| Compound | Space group | Case | Method | Remark | Result |
|---|---|---|---|---|---|
| Ti₄Mn₃Ga | Pmmm, no. 47 | - | r2SCAN+SOC | - | MAE per unit volume 0.062 MJ/m³; magnetic anisotropy ΔE 0.015 meV per magnetic atom; magnetic anisotropy field H_K 0.67 T; magnetic hardness parameter κ 1.19; BH_max limit 11 kJ/m³ |
| Ba₄AgI₅ | Immm, no. 71 | - | r2SCAN+rVV10 | - | E above hull 77 meV/atom; E_coh per atom 3.48 eV atom⁻¹; density of states at the Fermi level 0.19 per eV per atom; bare Sommerfeld coefficient 4.6 mJ/(mol K²); crystallographic density D_x 4.62 g cm⁻³; E_form (SOC) -1.532 eV atom⁻¹ |
| trirutile V₂WO₆ | - | - | GW (G0W0 from r2SCAN) | - | calculated min. direct gap 0.65 eV; calculated E_g^SOC 0.55 eV |
| Fe₂CoAl₂B₂ | Cmmm, no. 65 | - | r2SCAN+SOC | - | orbital magnetic moment of iron with spins along the a axis 0.028 μ_B; orbital magnetic moment of cobalt with spins along the a axis 0.026 μ_B; m_orb(Fe) for M ∥ b 0.019 μ_B; m_orb(Co) for M ∥ b 0.024 μ_B |
| Ga₂GeO₅ | Cmcm, no. 63 | magnesium incorporated on the gallium sublattice (Mg_Ga), at the allowed chemical potentials that minimize its formation energy | r2SCAN with HSE06 band edges | further charges may be stable | defect formation enthalpy with the Fermi energy at midgap 0.80 eV |
| RbIrCdIn₂ | P4/mmm, no. 123 | 193Ir Mössbauer spectrum | r²SCAN | - | QS(Ir) -0.08 mm/s; EFG V_zz (Ir) -0.53 ×10²¹ V/m²; EFG asymmetry parameter η at the Ir site 0.00 |
| Cu₂AuSiS₄ | I4̄2m, no. 121 | 197Au Mössbauer spectrum | r²SCAN | - | QS(Au) 1.08 mm/s; EFG V_zz (Au) 10.2 ×10²¹ V/m²; EFG asymmetry parameter η at the Au site 0.00 |
| Ba2Rh4InSn | P-3m1 | - | r²SCAN | - | E above hull 10 meV/atom |
| CaSnO₃(0001) (R3̄) with a GeO₂(101̄0) (P3₁21) overlayer | - | - | r2SCAN+rVV10 | - | W_sep 1.15 J/m²; shortest interatomic distance across the interface 1.82 angstrom; interface dipole potential step ΔV 4.38 eV |
| HgAl₂GeI₈ | C2/m, no. 12 | - | r2SCAN+rVV10 | - | EFG V_zz (Hg) 3.99 ×10²¹ V/m²; EFG asymmetry parameter η at the Hg site 0.69; absolute value of the nuclear quadrupole coupling constant of mercury 37.3 MHz; highest nuclear quadrupole resonance frequency of mercury 20.1 MHz |
| Hf₂RuIr | P4/mmm, no. 123 | - | r²SCAN | - | absolute value of the nuclear quadrupole coupling constant of ruthenium 2.68 MHz; highest nuclear quadrupole resonance frequency of ruthenium 0.804 MHz; EFG V_zz (Ir) -7.56 ×10²¹ V/m²; EFG asymmetry parameter η at the Ir site 0.00; absolute value of the nuclear quadrupole coupling constant of iridium 149 MHz; highest nuclear quadrupole resonance frequency of iridium 74.5 MHz |
| Cd₂SnSiAs₄ | I4̄2m, no. 121 | conduction electrons | HSE06+SOC | - | thermopower at 600 K for a doping level of 1e+18 cm⁻³ -137 μV K⁻¹; thermopower at 600 K for a doping level of 1e+19 cm⁻³ -159 μV K⁻¹; thermopower at 600 K for a doping level of 1e+20 cm⁻³ -92 μV K⁻¹ |
| SrBiTeO₆ | P3̄1c, no. 163 | - | r²SCAN | - | nearest-neighbour bond length d(Te–O) 1.94 angstrom; nearest-neighbour bond length d(Bi–O) 2.24 angstrom; nearest-neighbour bond length d(Sr–O) 2.56 angstrom |
| NiFe₂Te₂ | Ibam, no. 72 | - | r2SCAN+rVV10 | - | EFG asymmetry parameter η at the Ni site 0.17 |
| Ba₈Pd₂Pt | C2/m, no. 12 | - | r²SCAN | - | EFG V_zz (Pt) -8.81 ×10²¹ V/m²; EFG asymmetry parameter η at the Pt site 0.35 |
| Ti₀.₈La₀.₂O₁.₉ in contact with 4H-SiC | - | - | r2SCAN with hybrid band edges | a learned potential made the glass; this method failed a lab check: barrier for electrons | conduction-band offset ΔE_c (barrier for electrons) -0.439 eV |